Simulation summary

Crystal & Case & Theory & Remark & Result \\
\hline
N$_2$H$_4$* → NH$_2$NH* + H* on Mo(110) precovered with 4.5 N(CH$_3$)$_2$/nm² & supercell area of 1.12 nm² & rev-vdW-DF2 & not checked against measurements; the layer rearranges into a higher form than its reference, and a lower one may exist & reaction energy (each species adsorbed separately) -1.31 eV \\
hydroxylated hexagonal La$_2$O$_3$(0001) surface with 10.0 OH/nm² & reaction OH* + HCOOH → O2CH* + H2O (surface group's replacement), 1.20 nm² supercell & rev-vdW-DF2//r²SCAN+rVV10 & not checked against measurements & reaction energy (from the separated reactants to the separated products, at the best site found) -0.87 eV \\